Computed values

Within PET-OMat-S (machine-learned potential), CsKGe2H6 in Pm is found to have a formation enthalpy of -0.16 eV/atom.
Within HSE, ScIrRh$_{2}$ in P4/mmm (remark: doubtful: it includes the strain energy of another functional's geometry) is found to have a formation enthalpy of -0.75 eV/atom.
Within LDA, MgSc2Rh in P4/mmm is found to have a formation enthalpy of -0.54 eV/atom.
Within BLYP, Hf2AuNiCu2In2 in P-4m2 (remark: doubtful: it includes the strain energy of another functional's geometry) is found to have a formation enthalpy of -0.20 eV/atom.
Sc$_{9}$Al$_{3}$O$_{2}$ in P$\bar{3}$m1 was studied in r²SCAN, where its formation enthalpy equals -1.20 eV/atom.
When TiB2 (P6/mmm) is measured, the formation enthalpy is -323.8 kJ/mol (298 K). hexagonal titanium diboride was studied in RPA@r2SCAN, where its formation enthalpy equals -1.05 eV/atom.
Within MS-B86bl, LaYCN$_{2}$O$_{2}$ in P3m1 (remark: doubtful: the cell isn't fully relaxed) is found to have a formation enthalpy of -2.08 eV/atom.
YPd$_{4}$Cu$_{2}$Si in R$\bar{3}$m was studied in HSE (remark: doubtful: it includes the strain energy of another functional's geometry), where its formation enthalpy equals -0.67 eV/atom.
NaZnI$_{3}$ in C2/m was studied in vdW-DF (remark: doubtful: it includes the strain energy of another functional's geometry), where its formation enthalpy equals -1.15 eV/atom.
Within r²SCAN, RbBeP in P63/mmc is found to have a formation enthalpy of -0.50 eV/atom.
Nb$_{5}$Ta in P$\bar{6}$2m was studied in GGA-PBEsol, where its formation enthalpy equals 0.30 eV/atom.
Within GGA-PBEsol, NbMo in Imm2 is found to have a formation enthalpy of -0.10 eV/atom.
Ru$_{2}$Co$_{4}$Ag in R3m was studied in GGA-PBEsol, where its formation enthalpy equals 0.28 eV/atom.
Within PET-OMAD-S (machine-learned potential), LuY$_{5}$Bi$_{6}$ in C2/m is found to have a formation enthalpy of -0.90 eV/atom.
H$_{5}$NCl$_{2}$ in Imm2 was studied in rev-vdW-DF2, where its formation enthalpy equals -0.62 eV/atom.
Within r²SCAN, MgMnIn$_{4}$Se$_{8}$ in R3m (remark: not the ground state) is found to have a formation enthalpy of -0.83 eV/atom.
Within LDA, Cu2CoHfSe4 in I-42m (remark: doubtful: it includes the strain energy of another functional's geometry) is found to have a formation enthalpy of -0.25 eV/atom.
Within GGA-PBEsol, Ta$_{2}$Fe$_{3}$Ni$_{4}$ in C2/m is found to have a formation enthalpy of -0.16 eV/atom.
ZrNi$_{2}$In$_{3}$ in P6/mmm was studied in RPA@r2SCAN, where its formation enthalpy equals -0.05 eV/atom.
Within r²SCAN, K2CaTa2O7 in I4/mmm is found to have a formation enthalpy of -2.97 eV/atom.
Within PET-MAD-S 1.6+D3(BJ) (machine-learned potential), C$_{8}$H$_{6}$Br$_{2}$N$_{2}$ in Pca2$_{1}$ is found to have a formation enthalpy of -0.07 eV/atom.
Within r²SCAN, CsNa$_{2}$Bi in R3m is found to have a formation enthalpy of -0.49 eV/atom.
Within rVV10, NbVSe$_{4}$ in Pm is found to have a formation enthalpy of -0.72 eV/atom.
Within GGA-PBEsol, UCoSb$_{2}$ in P4/nmm (remark: not the ground state) is found to have a formation enthalpy of -0.24 eV/atom.
Cs$_{2}$SiCl$_{5}$Br in I4mm was studied in mBEEF, where its formation enthalpy equals -1.73 eV/atom.
Within optB86b-vdW, HfRhP in Pnma (remark: doubtful: it includes the strain energy of another functional's geometry) is found to have a formation enthalpy of -1.25 eV/atom.
ordered Cs$_{1.5}$Na$_{1.5}$As in P3m1 was studied in r²SCAN, where its formation enthalpy equals -0.45 eV/atom.
Within GGA-PBEsol, ZrPt$_{5}$Cu$_{2}$ in I4/mmm is found to have a formation enthalpy of -0.59 eV/atom.
Within GGA-PBEsol, NaAu$_{3}$VTe$_{4}$ in P$\bar{4}$3m is found to have a formation enthalpy of -0.17 eV/atom.
Within GGA-PBEsol, CaPbCu$_{4}$O$_{6}$ in Pmm2 is found to have a formation enthalpy of -1.06 eV/atom.
Within HSE, CaLaPd$_{2}$Si$_{4}$ in Amm2 is found to have a formation enthalpy of -0.81 eV/atom.
Rb$_{2}$CuAuCl$_{2}$Br$_{4}$ in I4/mmm was studied in GGA-PBEsol, where its formation enthalpy equals -1.07 eV/atom.